Task: estimate the PBE result for WMoN2 (110) (space group I4mm, #107) (6.0 Å thick film).
Answer: work function 3.8 eV

Task: estimate the revPBE result for a film with its surfaces parallel to the (11-20) planes of AgCd (ca. 8 Å thick, outermost silver exchanged for copper).
Answer: work function 3.5 eV

Task: estimate the PBE result for HfZrCN (110) (space group P4/mmm, #123) (9.2 Å thick film).
Answer: work function 2.7 eV

Task: estimate the LDA+U result for ZnCdO2 (110) (space group P4/mmm, #123) (9.0 Å thick film).
Answer: work function 5.0 eV

Q: What does optB88-vdW give for MoGeSi (001) (space group Cmcm, #63) (4.6 Å thick film)?
A: The work function is 4.4 eV.

Task: estimate the r2SCAN result for a 2D form of nickel monotelluride (space group R-3m, #166) (1 ML).
Answer: work function 4.8 eV

Task: estimate the LDA result for a sheet of MoNbS4.
Answer: work function 6.3 eV

Task: estimate the r2SCAN result for RhPt (10-10) (space group R-3m, #166) (4.7 Å thick film).
Answer: work function 5.3 eV